Computed values

Q: What does HSE06 give for GeSi4Br2 [P-3m1]?
A: The computed lowest direct bandgap is 1.17 eV and the computed electronic band gap E_g with SOC included is 1.05 eV.

Task: estimate the r2SCAN+rVV10 result for Zn2GaSbN4 [Pc].
Answer: density 6.36 g/cm3, energy relative to the most stable decomposition products -1 meV per atom and atomisation energy per atom 3.77 eV per atom

Task: estimate the r2SCAN+U result for LiMg7GeV15O32 [R3].
Answer: magnetic moment per atom 0.00 μB/atom

Q: What does r2SCAN give for the (201) surface of ScInSiO5 [Pnma]?
A: The surface energy γ is 0.96 J/m2.

Task: estimate the HSE06 result for Ac3SbAsN [P21/c].
Answer: computed VBM–CBM gap 0.76 eV

Q: What does r2SCAN+rVV10 give for PaCo [Cmcm]?
A: The cell volume per atom is 18.0 A^3/atom.

Task: estimate the r2SCAN result for GdAg24InAl6F48 [P1] (remark: the magnetic order is undecided).
Answer: maximum local magnetic moment 6.86 μB, μ_0M 0.08 T and energy gain of the FM state over the most stable alternative spin configuration 0.0 meV per magnetic atom

Q: What does r2SCAN give for ZrAsP [Pnma]?
A: The density is 6.01 g/cm3, the atomisation energy per atom is 4.97 eV per atom and the Fermi-level density of states is 0.104 per eV per atom.